{"compound": "α-AlF3", "space_group": "R-3c", "system": "substitutional Ni impurity at the Al site (Ni_Al)", "method": "r2SCAN with HSE06 band edges", "remark": "this method missed its lab check on levels", "ZPL position for electron capture by a center of charge 0 [eV]": 6.65, "relaxation energy for electron capture in charge state 0 [eV]": 1.25, "mean phonon energy ħω for electron capture at q = 0 [meV]": 86, "HR factor S, lower limit (e⁻ capture, charge state 0)": 14.5, "classical electron capture barrier ΔEb (initial charge 0) [eV]": 5.85, "spectral width of the emission at room temperature (e⁻ capture, initial q = 0) [eV]": 0.80}
{"compound": "rock salt MgO", "system": "substitutional As impurity at the Mg site (As_Mg)", "method": "DD-RSH-CAM", "E_ZPL (hole capture, initial charge 0) [eV]": 6.57, "dFC (hole capture, initial charge state 0) [eV]": 1.98, "mean phonon energy Eph for capture of a hole by the 0 charge state [meV]": 67, "lower bound on the HR factor for hole capture at charge 0": 29.7, "classical activation energy for non-radiative capture of a hole by the defect with charge 0 [eV]": 2.66, "emission maximum assuming radiative hole capture by a center of charge 0 [eV]": 4.59}
{"compound": "zinc blende ZnTe", "system": "substitutional Zr impurity at the Zn site (Zr_Zn)", "method": "r2SCAN+rVV10 with HSE06 band edges", "E_ZPL (hole capture, initial charge 0) [eV]": 1.33, "dFC (hole capture, initial charge state 0) [eV]": 0.30, "luminescence band width at room temperature for capture of a hole by the defect with charge 0 [eV]": 0.29}
{"compound": "rutile SnO2", "system": "substitutional C impurity at the Sn site (C_Sn)", "method": "HSE06 hybrid DFT", "ZPL position for electron capture by a center of charge +1 [eV]": 1.70, "relaxation energy for electron capture in charge state +1 [eV]": 1.19, "mean phonon energy ħω for electron capture at q = +1 [meV]": 62, "HR factor S, lower limit (e⁻ capture, charge state +1)": 19.2, "classical electron capture barrier ΔEb (initial charge +1) [eV]": 0.05}
{"compound": "ZrO2", "space_group": "P42/nmc", "system": "Ta at an interstitial site (Ta_i)", "method": "r2SCAN with HSE06 band edges", "remark": "a lower state may be missing; an unsure finite-size correction", "E_ZPL (hole capture, initial charge +3) [eV]": 3.31, "dFC (hole capture, initial charge state +3) [eV]": 0.64, "mean phonon energy Eph for capture of a hole by the +3 charge state [meV]": 62, "lower bound on the HR factor for hole capture at charge +3": 10.3, "classical activation energy for non-radiative capture of a hole by the defect with charge +3 [eV]": 2.77, "luminescence band width at room temperature for capture of a hole by the defect with charge +3 [eV]": 0.52}
{"compound": "ordered In0.125Al0.875N", "space_group": "Cm", "system": "substitutional Y impurity at the In site (Y_In), atomically ordered alloy", "method": "HSE06 hybrid DFT", "ZPL position for electron capture by a center of charge +1 [eV]": 4.27, "relaxation energy for electron capture in charge state +1 [eV]": 0.74, "mean phonon energy ħω for electron capture at q = +1 [meV]": 70, "HR factor S, lower limit (e⁻ capture, charge state +1)": 10.6, "classical electron capture barrier ΔEb (initial charge +1) [eV]": 4.22, "vertical emission energy for radiative electron capture by the +1 state [eV]": 3.53}
{"compound": "alpha-GaN", "system": "Mn at an interstitial site (Mn_i)", "method": "HSE06 hybrid DFT", "remark": "a lower state may be missing; this method missed its lab check on levels", "E_ZPL (hole capture, initial charge +1) [eV]": 2.61, "dFC (hole capture, initial charge state +1) [eV]": 1.71, "mean phonon energy Eph for capture of a hole by the +1 charge state [meV]": 39, "lower bound on the HR factor for hole capture at charge +1": 43.4, "classical activation energy for non-radiative capture of a hole by the defect with charge +1 [eV]": 0.12, "emission maximum assuming radiative hole capture by a center of charge +1 [eV]": 0.89}
{"compound": "alpha-Al2O3", "system": "substitutional As impurity at the O site (As_O)", "method": "HSE06 hybrid DFT", "remark": "not checked against measurements", "E_ZPL (hole capture, initial charge -1) [eV]": 4.62, "dFC (hole capture, initial charge state -1) [eV]": 1.15, "mean phonon energy Eph for capture of a hole by the -1 charge state [meV]": 85, "lower bound on the HR factor for hole capture at charge -1": 13.6, "classical activation energy for non-radiative capture of a hole by the defect with charge -1 [eV]": 2.60, "emission maximum assuming radiative hole capture by a center of charge -1 [eV]": 3.46}
{"compound": "2H-WSe2", "system": "substitutional Sr impurity at the W site (Sr_W)", "method": "r2SCAN+rVV10 with HSE06 band edges", "remark": "not converged with the cell's size", "E_ZPL (hole capture, initial charge -2) [eV]": 1.04, "dFC (hole capture, initial charge state -2) [eV]": 0.02, "luminescence band width at room temperature for capture of a hole by the defect with charge -2 [eV]": 0.08}
{"compound": "CuAu-ordered GaAlAs2", "space_group": "P-4m2", "system": "Ti on Ga's site, an ordered alloy", "method": "DD-RSH-CAM", "remark": "this method missed its lab check on levels", "E_ZPL (hole capture, initial charge -1) [eV]": 1.40, "dFC (hole capture, initial charge state -1) [eV]": 0.15, "mean phonon energy Eph for capture of a hole by the -1 charge state [meV]": 32, "lower bound on the HR factor for hole capture at charge -1": 4.6, "classical activation energy for non-radiative capture of a hole by the defect with charge -1 [eV]": 2.67, "emission maximum assuming radiative hole capture by a center of charge -1 [eV]": 1.26}
{"compound": "cubic AlAs", "system": "Mo at an interstitial site (Mo_i)", "method": "r2SCAN with HSE06 band edges", "remark": "a lower state may be missing", "ZPL position for electron capture by a center of charge +1 [eV]": 1.05, "relaxation energy for electron capture in charge state +1 [eV]": 0.17, "mean phonon energy ħω for electron capture at q = +1 [meV]": 41, "HR factor S, lower limit (e⁻ capture, charge state +1)": 4.3, "classical electron capture barrier ΔEb (initial charge +1) [eV]": 1.10, "spectral width of the emission at room temperature (e⁻ capture, initial q = +1) [eV]": 0.24}
{"compound": "rutile GeO2", "space_group": "P42/mnm", "system": "substitutional Ga impurity at the Ge site (Ga_Ge)", "method": "HSE06 hybrid DFT", "remark": "not checked against measurements", "ZPL position for electron capture by a center of charge 0 [eV]": 3.57, "relaxation energy for electron capture in charge state 0 [eV]": 1.29, "mean phonon energy ħω for electron capture at q = 0 [meV]": 60, "HR factor S, lower limit (e⁻ capture, charge state 0)": 21.4, "classical electron capture barrier ΔEb (initial charge 0) [eV]": 1.00, "vertical emission energy for radiative electron capture by the 0 state [eV]": 2.28}
{"compound": "2H-MoSe2", "system": "substitutional Ge impurity at the Se site (Ge_Se)", "method": "DD-RSH-CAM", "ZPL position for electron capture by a center of charge 0 [eV]": 0.87, "relaxation energy for electron capture in charge state 0 [eV]": 0.12, "mean phonon energy ħω for electron capture at q = 0 [meV]": 26, "HR factor S, lower limit (e⁻ capture, charge state 0)": 4.7, "classical electron capture barrier ΔEb (initial charge 0) [eV]": 1.17, "vertical emission energy for radiative electron capture by the 0 state [eV]": 0.75}
{"compound": "B-Ta2O5", "system": "substitutional As impurity at the O site (As_O), 8f Wyckoff site, 2 Ta neighbours, mean distance 1.92 Å", "method": "r2SCAN with HSE06 band edges", "remark": "this method missed its lab check on levels", "E_ZPL (hole capture, initial charge -1) [eV]": 3.50, "dFC (hole capture, initial charge state -1) [eV]": 0.77, "mean phonon energy Eph for capture of a hole by the -1 charge state [meV]": 58, "lower bound on the HR factor for hole capture at charge -1": 13.3, "classical activation energy for non-radiative capture of a hole by the defect with charge -1 [eV]": 2.42, "luminescence band width at room temperature for capture of a hole by the defect with charge -1 [eV]": 0.55}
{"compound": "HfSiO4", "space_group": "I41/amd", "system": "substitutional B impurity at the Hf site (B_Hf)", "method": "r2SCAN with HSE06 band edges + a polaron self-interaction correction", "remark": "this method missed its lab check on levels", "ZPL position for electron capture by a center of charge 0 [eV]": 5.35, "relaxation energy for electron capture in charge state 0 [eV]": 1.32, "mean phonon energy ħω for electron capture at q = 0 [meV]": 81, "HR factor S, lower limit (e⁻ capture, charge state 0)": 16.3, "classical electron capture barrier ΔEb (initial charge 0) [eV]": 3.09, "spectral width of the emission at room temperature (e⁻ capture, initial q = 0) [eV]": 0.80}
{"compound": "bixbyite In2O3", "space_group": "Ia-3", "system": "Mo on In's site, on the 24d site with 6 O neighbours at a mean 2.19 Å", "method": "DD-RSH-CAM", "remark": "a lower state may be missing", "E_ZPL (hole capture, initial charge +2) [eV]": 2.19, "dFC (hole capture, initial charge state +2) [eV]": 1.03, "mean phonon energy Eph for capture of a hole by the +2 charge state [meV]": 75, "lower bound on the HR factor for hole capture at charge +2": 13.6, "classical activation energy for non-radiative capture of a hole by the defect with charge +2 [eV]": 0.33, "emission maximum assuming radiative hole capture by a center of charge +2 [eV]": 1.17}
{"compound": "3R-MoS2", "system": "Co at an interstitial site (Co_i)", "method": "r2SCAN+rVV10 with HSE06 band edges", "remark": "a lower state may be missing; a charge may not be stable", "E_ZPL (hole capture, initial charge 0) [eV]": 0.80, "dFC (hole capture, initial charge state 0) [eV]": 0.44}
{"compound": "α-Si3N4", "system": "substitutional Zn impurity at the Si site (Zn_Si), Wyckoff 6c, CN = 4 (N), d_avg = 1.73 Å", "method": "r2SCAN with HSE06 band edges + a polaron self-interaction correction", "remark": "a charge may not be stable", "ZPL position for electron capture by a center of charge -1 [eV]": 4.17, "relaxation energy for electron capture in charge state -1 [eV]": 0.77, "mean phonon energy ħω for electron capture at q = -1 [meV]": 96, "HR factor S, lower limit (e⁻ capture, charge state -1)": 8.0, "classical electron capture barrier ΔEb (initial charge -1) [eV]": 3.77, "spectral width of the emission at room temperature (e⁻ capture, initial q = -1) [eV]": 0.65}
{"compound": "3C-SiC", "space_group": "F-43m", "system": "Fe at an interstitial site (Fe_i)", "method": "DD-RSH-CAM", "remark": "a lower state may be missing; a charge may not be stable; this method missed its lab check on levels", "E_ZPL (hole capture, initial charge +1) [eV]": 1.45, "dFC (hole capture, initial charge state +1) [eV]": 0.43, "mean phonon energy Eph for capture of a hole by the +1 charge state [meV]": 95, "lower bound on the HR factor for hole capture at charge +1": 4.5, "classical activation energy for non-radiative capture of a hole by the defect with charge +1 [eV]": 0.62, "emission maximum assuming radiative hole capture by a center of charge +1 [eV]": 1.02}
{"compound": "o-HfO2", "space_group": "Pca21", "system": "Cu at an interstitial site (Cu_i)", "method": "DD-RSH-CAM", "remark": "a lower state may be missing; the carriers may be the host's own; this method missed its lab check on levels", "ZPL position for electron capture by a center of charge +2 [eV]": 3.65, "relaxation energy for electron capture in charge state +2 [eV]": 1.36, "mean phonon energy ħω for electron capture at q = +2 [meV]": 69, "HR factor S, lower limit (e⁻ capture, charge state +2)": 19.8, "classical electron capture barrier ΔEb (initial charge +2) [eV]": 0.96, "vertical emission energy for radiative electron capture by the +2 state [eV]": 2.28}
{"compound": "ceria (CeO2)", "space_group": "Fm-3m", "system": "interstitial Cu", "method": "r2SCAN with HSE06 band edges", "remark": "a lower state may be missing", "ZPL position for electron capture by a center of charge +2 [eV]": 2.22, "relaxation energy for electron capture in charge state +2 [eV]": 0.73, "mean phonon energy ħω for electron capture at q = +2 [meV]": 38, "HR factor S, lower limit (e⁻ capture, charge state +2)": 19.4, "classical electron capture barrier ΔEb (initial charge +2) [eV]": 0.75, "spectral width of the emission at room temperature (e⁻ capture, initial q = +2) [eV]": 0.50}
{"compound": "cubic BAs", "system": "N at an interstitial site (N_i)", "method": "DD-RSH-CAM", "remark": "a lower state may be missing; this method missed its lab check on levels", "E_ZPL (hole capture, initial charge -1) [eV]": 1.04, "dFC (hole capture, initial charge state -1) [eV]": 0.16, "mean phonon energy Eph for capture of a hole by the -1 charge state [meV]": 60, "lower bound on the HR factor for hole capture at charge -1": 2.7, "classical activation energy for non-radiative capture of a hole by the defect with charge -1 [eV]": 1.21, "emission maximum assuming radiative hole capture by a center of charge -1 [eV]": 0.88}
{"compound": "tetragonal TiBaO3", "system": "Ru at an interstitial site (Ru_i)", "method": "HSE06 hybrid DFT", "remark": "the perfect host is probably unstable at 0 K; a lower state may be missing; this method missed its lab check on levels", "E_ZPL (hole capture, initial charge +2) [eV]": 1.82, "dFC (hole capture, initial charge state +2) [eV]": 1.10, "mean phonon energy Eph for capture of a hole by the +2 charge state [meV]": 56, "lower bound on the HR factor for hole capture at charge +2": 19.5, "classical activation energy for non-radiative capture of a hole by the defect with charge +2 [eV]": 0.12, "emission maximum assuming radiative hole capture by a center of charge +2 [eV]": 0.72}
{"compound": "ScAl7N8", "space_group": "Cm", "system": "Co on Al's site, an ordered alloy, on the 2a site with 4 N neighbours at a mean 1.91 Å", "method": "r2SCAN with HSE06 band edges", "remark": "this method missed its lab check on levels", "ZPL position for electron capture by a center of charge 0 [eV]": 2.85, "relaxation energy for electron capture in charge state 0 [eV]": 0.56, "mean phonon energy ħω for electron capture at q = 0 [meV]": 83, "HR factor S, lower limit (e⁻ capture, charge state 0)": 6.7, "classical electron capture barrier ΔEb (initial charge 0) [eV]": 2.36, "spectral width of the emission at room temperature (e⁻ capture, initial q = 0) [eV]": 0.53}
{"compound": "Cu2O", "space_group": "Pn-3m", "system": "substitutional Co impurity at the Cu site (Co_Cu)", "method": "HSE06 hybrid DFT", "remark": "this method missed its lab check on levels", "ZPL position for electron capture by a center of charge +1 [eV]": 1.39, "relaxation energy for electron capture in charge state +1 [eV]": 0.08, "vertical emission energy for radiative electron capture by the +1 state [eV]": 1.31, "spectral width of the emission at room temperature (e⁻ capture, initial q = +1) [eV]": 0.15}
{"compound": "zinc-blende InP", "space_group": "F-43m", "system": "interstitial Mo", "method": "HSE06 hybrid DFT", "remark": "a lower state may be missing; this method missed its lab check on levels", "ZPL position for electron capture by a center of charge +2 [eV]": 0.92, "relaxation energy for electron capture in charge state +2 [eV]": 0.24, "mean phonon energy ħω for electron capture at q = +2 [meV]": 31, "HR factor S, lower limit (e⁻ capture, charge state +2)": 7.7, "classical electron capture barrier ΔEb (initial charge +2) [eV]": 0.48, "vertical emission energy for radiative electron capture by the +2 state [eV]": 0.68}
{"compound": "monoclinic As2Se3", "system": "substitutional Sb impurity at the Se site (Sb_Se), 4e Wyckoff site, 2 As neighbours, mean distance 2.45 Å", "method": "DD-RSH-CAM", "remark": "this method missed its lab check on levels", "E_ZPL (hole capture, initial charge -1) [eV]": 1.13, "dFC (hole capture, initial charge state -1) [eV]": 0.14, "mean phonon energy Eph for capture of a hole by the -1 charge state [meV]": 20, "lower bound on the HR factor for hole capture at charge -1": 7.2, "classical activation energy for non-radiative capture of a hole by the defect with charge -1 [eV]": 1.71, "emission maximum assuming radiative hole capture by a center of charge -1 [eV]": 0.99}
{"compound": "cubic diamond (C)", "system": "substitutional Se dopant (Se_C)", "method": "DD-RSH-CAM", "E_ZPL (hole capture, initial charge +1) [eV]": 3.07, "dFC (hole capture, initial charge state +1) [eV]": 0.66, "mean phonon energy Eph for capture of a hole by the +1 charge state [meV]": 91, "lower bound on the HR factor for hole capture at charge +1": 7.2, "classical activation energy for non-radiative capture of a hole by the defect with charge +1 [eV]": 2.21, "emission maximum assuming radiative hole capture by a center of charge +1 [eV]": 2.41}
{"compound": "BN", "space_group": "F-43m", "system": "Cl on N's site", "method": "r2SCAN with HSE06 band edges", "remark": "an unsure finite-size correction", "E_ZPL (hole capture, initial charge +1) [eV]": 4.54, "dFC (hole capture, initial charge state +1) [eV]": 0.95, "mean phonon energy Eph for capture of a hole by the +1 charge state [meV]": 108, "lower bound on the HR factor for hole capture at charge +1": 8.8, "classical activation energy for non-radiative capture of a hole by the defect with charge +1 [eV]": 3.37, "luminescence band width at room temperature for capture of a hole by the defect with charge +1 [eV]": 0.77}
{"compound": "α-GeTe", "system": "Co at an interstitial site (Co_i)", "method": "r2SCAN+rVV10 with HSE06 band edges", "remark": "a lower state may be missing; this method missed its lab check on levels", "ZPL position for electron capture by a center of charge 0 [eV]": 0.37, "relaxation energy for electron capture in charge state 0 [eV]": 0.20, "mean phonon energy ħω for electron capture at q = 0 [meV]": 16, "HR factor S, lower limit (e⁻ capture, charge state 0)": 12.2, "classical electron capture barrier ΔEb (initial charge 0) [eV]": 0.04}
{"compound": "1T-HfS2", "space_group": "P-3m1", "system": "interstitial Ta", "method": "HSE06 hybrid DFT", "remark": "a lower state may be missing; a less sure level; this method missed its lab check on levels", "E_ZPL (hole capture, initial charge +2) [eV]": 1.11}
{"compound": "rutile MgF2", "system": "As at an interstitial site (As_i)", "method": "r2SCAN with HSE06 band edges", "remark": "a lower state may be missing; an unsure finite-size correction", "ZPL position for electron capture by a center of charge +2 [eV]": 4.93, "relaxation energy for electron capture in charge state +2 [eV]": 2.03, "mean phonon energy ħω for electron capture at q = +2 [meV]": 50, "HR factor S, lower limit (e⁻ capture, charge state +2)": 40.8, "classical electron capture barrier ΔEb (initial charge +2) [eV]": 1.04, "spectral width of the emission at room temperature (e⁻ capture, initial q = +2) [eV]": 0.87}